tetragonal Ru2VTa (#123) by PBE → density 12.19 g/cm^3, energy relative to competing phases -15 meV atom⁻¹, cohesive energy per atom 7.04 eV atom⁻¹, total DOS at the Fermi energy 0.98 per eV per atom
Ruddlesden–Popper V2Sr3O7 by r2SCAN+U → density 5.24 g/cm^3, energy relative to competing phases 8 meV atom⁻¹